First-principles data

| Formula | Symmetry | Functional | Remark | Energy of mixing ΔE$_{mix}$ (reference states: Y$_3$AlC and Ti$_3$AlC, both in space group Pm$\bar{3}$m) [meV atom⁻¹] |
|---|---|---|---|---|
| Y$_2$TiAlC | No. 123 | rSCAN | doubtful: it includes the strain energy of another functional's geometry | 109.3 |